DFT results

- Zn4SSeTe2 in R3m, I incorporated on the Se sublattice (I(Se)) (site 2 of 2), 1 in every 6 substituted: optPBE-vdW (remark: doubtful: it includes the strain energy of another functional's geometry) substitution energy 1.2 eV
- BiSbAs2 in Pm, Ge incorporated on the As sublattice (Ge(As)) (next to 2 Bi and 4 Sb), 1 in every 16 substituted: r2SCAN meta-GGA substitution energy 0.4 eV
- Nb4O5 in P42/nmc, Hf substituting for Nb, 1 in 16: HSE06 hybrid DFT (remark: doubtful: it includes the strain energy of another functional's geometry) substitution energy -1.3 eV
- KLaS2 in R-3m, Ti substituting for La, 1 in 7: PET-OMat-S+D3(BJ) (machine-learned potential) substitution energy 3.1 eV